Simulation summary

CuCaBaTe3 (Cmcm, #63)
functional: r²SCAN+rVV10
density of states at the Fermi energy including spin-orbit interaction: 0.49 per eV per atom

IrLa4S3 (Cmmm, #65)
functional: r²SCAN+rVV10
ρλ along the worst axis: 32.3 ×10⁻¹⁶ Ω m²

Zn8Ru3Y3 (Immm, #71)
functional: r2SCAN
width of the hyperbolic frequency range: 0.00 eV
interband ε2 averaged over 800–2500 nm: 57

IrPb2LiO6 (R3, #146)
functional: HSE06
magnitude of the largest Ir magnetic moment within atomic spheres: 0.50 μ_B

Ag6La5Ca (Cmmm, #65)
functional: r2SCAN
color coordinate L*: 77
a* value: -7
CIELAB b*: 9
CIE 1976 a,b chroma: 11

IrY4TeSe2 (P2/m, #10), 193Ir nuclear gamma resonance (NGR) spectrum
functional: r²SCAN+rVV10
chemical isomer shift of Ir relative to iridium metal: 3.14 mm/s

CeAl4C4 (I4/m)
functional: r²SCAN shifted to the HSE06 gap
zero-frequency electronic refractive index: 3.75
optical dielectric constant: 14.1
589 nm refractive index: 3.59
double refraction at long wavelengths: 0.049
refractive-index anisotropy at 589 nm: 0.079
direct-transition absorption onset at α = 1 × 10⁴ cm⁻¹: 1.10 eV

RuCu3K2F12 (C2, #5)
functional: r2SCAN
net spin moment: 0.0 μB per atom